When a neutral missing Ni atom (V(Ni)) in Co3NiSi4 in R3 (32-atom supercell) is calculated with PBEsol, the mean outward relaxation of the nearest neighbours around the defect is -0.043 Å and the largest host-atom relaxation distance is 0.099 Å.
When a neutral Al vacancy (site 1 of 3) in TiTaAl6 in Cmmm (32-atom cell) is calculated with PBEsol, the mean outward relaxation of the nearest neighbours around the defect is -0.018 Å and the largest host-atom relaxation distance is 0.050 Å.
We ran r2SCAN on a neutral C-on-Nb antisite in TaNb2C3 in I4/mmm (30-atom cell) and found that its mean outward relaxation of the nearest neighbours around the defect is 0.035 Å and its largest host-atom relaxation distance is 0.125 Å.
We ran r2SCAN on a neutral missing Na atom (V(Na)) in Cu2Na in Fd-3m (48-atom supercell) and found that its mean outward relaxation of the nearest neighbours around the defect is -0.036 Å and its largest host-atom relaxation distance is 0.148 Å.
We ran PBEsol on a neutral missing vanadium atom (Va(V)) in CV2 in P-3m1 (27-atom supercell at +2.25% (0001) epitaxial strain) and found that its mean outward relaxation of the nearest neighbours around the defect is 0.050 Å and its largest host-atom relaxation distance is 0.063 Å.
When a neutral missing In atom (V(In)) in InLi in Pm-3m (32-atom supercell) is calculated with r2SCAN, the mean outward relaxation of the nearest neighbours around the defect is -0.090 Å and the largest host-atom relaxation distance is 0.090 Å.
When a neutral W-on-Te antisite defect (W(Te)) (site 1 of 3) in ordered W0.5Mo0.5Se0.5Te1.5 in P3m1 (24-atom supercell) is calculated with rev-vdW-DF2, the mean outward relaxation of the nearest neighbours around the defect is -0.237 Å and the largest host-atom relaxation distance is 0.254 Å.
We ran PBE+D3(BJ) on a neutral Se-on-Sn antisite defect (Se(Sn)) in HfS2Se2Sn in Pm (24-atom supercell) and found that its mean outward relaxation of the nearest neighbours around the defect is -0.019 Å and its largest host-atom relaxation distance is 0.124 Å.
We ran PBEsol on a neutral Ga-on-Te antisite in Ga2S2Te in I41md (30-atom cell) and found that its mean outward relaxation of the nearest neighbours around the defect is -0.046 Å and its largest host-atom relaxation distance is 0.081 Å.
When a neutral missing Zr atom (V(Zr)) (site 2 of 2) in ordered Hf0.25Zr0.75O2 in I-42m (24-atom supercell) is calculated with PBE, the mean outward relaxation of the nearest neighbours around the defect is 0.127 Å and the largest host-atom relaxation distance is 0.194 Å.
When a neutral missing Hg atom (V(Hg)) in CaHg in Cmmm (32-atom supercell at +1% (110) epitaxial strain) is calculated with PBEsol, the mean outward relaxation of the nearest neighbours around the defect is 0.012 Å and the largest host-atom relaxation distance is 0.022 Å.
When a neutral As-on-Sb antisite defect (As(Sb)) in ordered AlSb0.75As0.25 in P-43m (32-atom supercell) is calculated with PBE, the mean outward relaxation of the nearest neighbours around the defect is -0.147 Å and the largest host-atom relaxation distance is 0.148 Å.
When a neutral missing B atom (V(B)) in B2Ru in Pmmn (24-atom supercell) is calculated with r2SCAN, the mean outward relaxation of the nearest neighbours around the defect is -0.065 Å and the largest host-atom relaxation distance is 0.084 Å.
When a neutral missing Pt atom (V(Pt)) (site 3 of 3) in Pt3S2Se4 in P3m1 (36-atom supercell) is calculated with r2SCAN+D3(BJ), the mean outward relaxation of the nearest neighbours around the defect is 0.066 Å and the largest host-atom relaxation distance is 0.317 Å.
We ran PBEsol on a neutral Se-on-Te antisite defect (Se(Te)) (site 1 of 2) in ordered ZnS0.2Se0.4Te0.4 in Cm (30-atom supercell) and found that its mean outward relaxation of the nearest neighbours around the defect is -0.133 Å and its largest host-atom relaxation distance is 0.162 Å.
We ran PBE on a neutral Si vacancy in α-cristobalite SiO2 in P41212 (24-atom cell) and found that its mean outward relaxation of the nearest neighbours around the defect is -0.179 Å and its largest host-atom relaxation distance is 0.503 Å.
We ran PBE on a neutral missing Ga atom (V(Ga)) (site 3 of 3) in ordered Ga1.5Al0.5S3 in Cm (30-atom supercell) and found that its mean outward relaxation of the nearest neighbours around the defect is -0.100 Å and its largest host-atom relaxation distance is 0.994 Å.
We ran PBEsol on a neutral missing Zn atom (V(Zn)) in hexagonal SeZn (36-atom supercell) and found that its mean outward relaxation of the nearest neighbours around the defect is -0.145 Å and its largest host-atom relaxation distance is 0.192 Å.
When a neutral Ca vacancy in CaHfO2F2 in R3m (24-atom cell) is calculated with LDA, the mean outward relaxation of the nearest neighbours around the defect is 0.066 Å and the largest host-atom relaxation distance is 0.369 Å.
When a neutral missing Se atom (V(Se)) in PtSeTe in P3m1 (27-atom supercell) is calculated with r2SCAN, the mean outward relaxation of the nearest neighbours around the defect is 0.100 Å and the largest host-atom relaxation distance is 0.215 Å.
We ran PBE on a neutral missing F atom (V(F)) (next to 2 F and 4 Na) in F8HfNa3 in Cmcm (24-atom supercell) and found that its mean outward relaxation of the nearest neighbours around the defect is 0.076 Å and its largest host-atom relaxation distance is 0.580 Å.
When a neutral missing Sc atom (V(Sc)) (site 1 of 2) in InN4Sc2Y in I-4m2 (32-atom supercell at +2.25% (001) epitaxial strain) is calculated with PBEsol, the mean outward relaxation of the nearest neighbours around the defect is 0.198 Å and the largest host-atom relaxation distance is 0.201 Å.
When a neutral Sn-on-Se antisite defect (Sn(Se)) in PbSSeSn in R3m (28-atom supercell) is calculated with PBE, the mean outward relaxation of the nearest neighbours around the defect is -0.023 Å and the largest host-atom relaxation distance is 0.154 Å.
When a neutral Sc-on-Ga antisite defect (Sc(Ga)) (site 1 of 2) in Ga2InN6Sc3 in Cm (24-atom supercell) is calculated with r2SCAN, the mean outward relaxation of the nearest neighbours around the defect is 0.035 Å and the largest host-atom relaxation distance is 0.084 Å.